DFT results

- Co3Pt [I4/mmm]: r2SCAN bulk modulus K 209 GPa
- Tc2Os7C [P-6m2]: r2SCAN bulk modulus K 412 GPa
- Th5Sb3 [P4/mmm]: r2SCAN bulk modulus K 80 GPa
- CsTlNi2Cr3O12 [P2_13]: r2SCAN+U bulk modulus K 55 GPa
- BaCa2Te3 [P-3m1]: r2SCAN bulk modulus K 36 GPa
- Cu2Se [P4212]: r2SCAN+rVV10 bulk modulus K 36 GPa
- CuGaAlF7 [Imma]: r2SCAN+D4 bulk modulus K 83 GPa
- GeNb9O9Cl20F [Cm]: r2SCAN bulk modulus K 21 GPa
- K2BaSnSeS3 [Cc]: r2SCAN bulk modulus K 24 GPa
- CsBa5Ta3Nb3O18 [Pmm2]: r2SCAN bulk modulus K 186 GPa
- NbSI2 [P1]: r2SCAN+rVV10 bulk modulus K 23 GPa
- Sr6Mn5O16 [Cmce]: r2SCAN+U bulk modulus K 103 GPa
- VB3 [C2/m]: r2SCAN bulk modulus K 275 GPa
- PtS2 [R-3m]: r2SCAN+D4 bulk modulus K 46 GPa
- Cs3NaAg2Si3Te9 [P2_13]: r2SCAN+rVV10 bulk modulus K 12 GPa
- NaCd4O4 [I4/m]: PBEsol bulk modulus K 61 GPa
- BaSbF5 [P4/nmm]: r2SCAN+rVV10 bulk modulus K 30 GPa
- Mg4Ti2Ta3N9 [C2/m]: r2SCAN bulk modulus K 230 GPa
- Na2TlW2Mo2O12 [P4_2/nnm]: PBEsol bulk modulus K 205 GPa
- Fe2Pd6Cu [Fmmm]: r2SCAN bulk modulus K 176 GPa
- W3Mn [Fm-3m]: r2SCAN+rVV10 bulk modulus K 259 GPa
- AgCu2PSe4 [I-42m]: r2SCAN bulk modulus K 64 GPa
- Ba3Pd2S [Cmmm]: PBEsol bulk modulus K 36 GPa
- CuPt2O4 [I4_1/a]: r2SCAN+U bulk modulus K 113 GPa
- ScMnCo4Al2 [P4/mmm]: r2SCAN bulk modulus K 145 GPa
- CuB3S4 [C2/m]: r2SCAN bulk modulus K 86 GPa
- cubic perovskite BaSiO3 [Pm-3m]: r2SCAN bulk modulus K 205 GPa
- Sc3PtAu2Si2Sb [Imm2]: r2SCAN bulk modulus K 116 GPa
- Ba3Lu2Y2O9 [R3]: r2SCAN bulk modulus K 116 GPa
- V5P3N [P6_3/mcm]: r2SCAN bulk modulus K 198 GPa
- CaGe2S2 [R-3m]: r2SCAN+rVV10 bulk modulus K 59 GPa
- CaNi3O7 [R-3]: r2SCAN+U bulk modulus K 111 GPa